First-principles data

Compound & Symmetry & Theory & Heat of formation [eV atom⁻¹] \\
\hline
cubic La$_{5}$Ru$_{3}$Al$_{2}$ & I2$_{1}$3, no. 199 & r2SCAN meta-GGA & -0.5 \\
monoclinic Hf$_{3}$Ni$_{7}$Si$_{4}$ & C2/m, no. 12 & r2SCAN meta-GGA & -0.7 \\
triclinic Rb$_{2}$Cl$_{13}$ & P$\bar{1}$, no. 2 & r2SCAN+rVV10 & -0.7 \\
tetragonal YAgGa$_{3}$ & I$\bar{4}$m2, no. 119 & r2SCAN meta-GGA & -0.5 \\
orthorhombic ScOs$_{3}$B$_{4}$ & Cmcm, no. 63 & r2SCAN meta-GGA & -0.5 \\
Rb3USe4 & P2/c, No. 13 & r2SCAN+rVV10 & -1.5 \\
ZrNb3Zn8 & P3m1 & r2SCAN meta-GGA & -0.2 \\
6H-Ba$_{3}$EuRu$_{2}$O$_{9}$ & - & r2SCAN meta-GGA & -2.4 \\